Computed values

## Al2SrBa2As4 [C2/m]
PET-MAD-S 1.6 (machine-learned potential) results
average volume per atom: 28.5 Å3/atom

## Au2Ag6P [Immm]
GGA-PBEsol results
elastic Debye temperature θD: 204.6 K

## Cu2GaAlTe2Se2 [C2]
SCAN results
directionally averaged hole effective mass (harmonic mean): 0.236 m_e

## ScIn3AlN5 [Imm2], +2% biaxial strain in the (001) plane
GAM results
average volume per atom: 15.0 Å3/atom

## ordered La2GeS0.5Se0.5 [Cmmm], at 0.5 GPa
r²SCAN results
average volume per atom: 28.7 Å3/atom

## AlGa2N3 [P3m1]
GGA-PBEsol results
average volume per atom: 11.1 Å3/atom

## AlAgY [P-62m]
GGA-PBEsol results
bulk elastic modulus: 87 GPa

## V6MnRu [P4/mmm]
r²SCAN results
density: 7.506 g cm⁻³
average nearest-neighbor distance: 2.540 Å
lattice constant a: 4.161 Å
c: 5.900 Å
average distance from the Mn site to its 8 nearest neighbors: 2.530 Å